compound  symmetry  system  functional  remark  result
Ta2Ir2Au  P4/mbm  neutral iridium-on-tantalum antisite defect, 30-atom supercell, referenced to the pure elements  DFT (LDA)  doubtful: it includes the strain energy of another functional's geometry  ΔE_f 1.34 eV
Zr3Fe2Au  P4/mmm  (101)-oriented surface, 8.9 Å slab  DFT (PBEsol)  -  calculated energy band gap 0.00 eV
CaMg5As4  P-3m1  -  DFT (PBEsol)  -  atomic volume 21.9 A^3/atom
Ba2SrIn2As2P2  Cm  -  hybrid DFT (HSE06)  -  formation enthalpy -0.95 eV/atom